Calculated properties

| compound | case | functional | remark | ¹⁷O QCC (C_Q) [MHz] |
|---|---|---|---|---|
| amorphous InGaZnO4 (cooled at 270 K/ps) | O atom (bonded to 1 In, 1 Ga and 1 Zn; 2.85 Å from the defect) at interstitial H (charge -1; as H on metal; nearest metals Zn at 1.6 Å, Zn at 2.0 Å, In at 2.7 Å, Ga at 2.8 Å and Zn at 3.1 Å) | LAK on r²SCAN geometries | such values missed their lab check; a learned potential made the glass; usually not the lowest form at this charge; includes a lasting rearrangement of the glass; the sign means little, as η is near 1 | 3.89 |